Calculated properties

According to r²SCAN ΔSCF on r²SCAN+rVV10 geometries, an O atom (in a molecule with no bond to the surface; bonded to H and O; accepting an H bond from O, donating an H bond to O; one of 2 alike) of intact adsorbed H2O2 on Si(100)-(2×1), with one OH and one H on each dimer, and every OH on the same side of the row (coverage 0.85 per nm²) (remark: not checked against measurements; the surface is metastable, as it has a lower form; at best metastable, as a reacted form is lower) has a ΔE_IS(O 1s) relative to O bonded to H and O in gaseous H2O2 of -0.02 eV. At the r²SCAN ΔSCF on r²SCAN+rVV10 geometries level, a surface O atom (bonded to 2 La, and to Mo of the adsorbate; 1.0 Å above the adsorbate-free surface's top heavy atom) beside intact adsorbed MoF6 on clean hexagonal La2O3(0001) (coverage 0.83 per nm²) (remark: its lab check passed, but had no case like this; partly dissociated, with a bond stretched by over 18%; the substrate's O line converged slowly; at best metastable, as a reacted form is lower; a bond of the surface opens) shows an initial-state contribution to the O 1s core-level shift relative to the substrate peak of 2.51 eV. At the r²SCAN ΔSCF on r²SCAN+rVV10 geometries level, an O atom (bonded to C and Ti) of intact adsorbed Ti(OiPr)4 on Ir(111) (clean surface) (coverage 0.63 per nm²) (remark: not checked against measurements) shows an initial-state part of the O 1s shift (relative to O bonded to C and Ti in gaseous Ti(OiPr)4, after adding the adsorbate-free surface's work function) of 2.54 eV. At the r²SCAN ΔSCF on r²SCAN+rVV10 geometries level, an O atom (bonded to Mo) of intact adsorbed MoOCl4 on bare m-HfO2(-111) surface (coverage 0.76 per nm²) (remark: not checked against measurements) shows an initial-state contribution to the O 1s core-level shift relative to O bonded to Mo in gas-phase MoOCl4 of -1.00 eV. At the r²SCAN ΔSCF on r²SCAN+rVV10 geometries level, an O atom (in C5H15N2O3Sn; bonded to 2 O) of the adsorbed product of the step O-SnMe(NMe2)2* + O3 → O-Sn(NMe2)2(OOOMe)* (earlier: SnMe(NMe2)3 binds at O-H and loses NMe2 as HNMe2) on α-cristobalite SiO2(101) with 4.9 Q³ silanols/nm² (coverage 0.61 per nm²) (remark: its lab check passed, but had no case like this; the product may have lower forms) shows an initial-state contribution to the O 1s core-level shift relative to the substrate peak of 3.21 eV. At the PBEsol ΔSCF on HSE06 geometries level, an O atom (bonded to 2 Si at 1.63 to 1.65 Å with an angle of 123°; 3.4 Å from the defect's centre; 0.3 Å into the amorphous SiO2 from the interface) at interstitial H (charge 0; spin moment 1 μB; 0.1 Å into the 4H-SiC from the interface) in a stack of 4H-SiC(1-100)/SiO2 interface structure (remark: atoms' shifts narrowly missed their lab check; one small model of the interface) shows an initial-state O 1s CLS vs. the mean line of the defect-free a-SiO2 interior of 0.03 eV and a screening contribution to the O 1s binding-energy shift with respect to the average inside the a-SiO2 without the defect of -0.71 eV. At the r²SCAN ΔSCF on r²SCAN+rVV10 geometries level, an O atom (in C5MoO5; bonded to C; O-C 1.13 Å) of reacted Mo(CO)6 (split into C5MoO5 (on Pt) and CO (on Pt)) on Pt(111) (clean surface) (coverage 0.94 per nm²) (remark: not checked against measurements; other products may be lower) shows an initial-state part of the O 1s shift (relative to O bonded to C in gaseous hexacarbonylmolybdenum, after adding the adsorbate-free surface's work function) of 0.96 eV. At the PBEsol ΔSCF on HSE06 geometries level, an O atom (bonded to 2 Si at 1.62 to 1.69 Å with an angle of 154°; 2.2 Å from the defect's centre; 1.9 Å into the Si from the interface) at a Si vacancy (charge -1; spin moment 1 μB; 2.1 Å into the Si from the interface) in a stack of SiO2 on Si(001) under 1.5% biaxial tensile strain (remark: atoms' shifts narrowly missed their lab check; one small model of the interface; atoms move off their sites; includes this model's interface dipole) shows an initial-state O 1s CLS vs. the mean line of the defect-free a-SiO2 interior of -0.68 eV and a screening contribution to the O 1s binding-energy shift with respect to the average inside the a-SiO2 without the defect of -1.59 eV.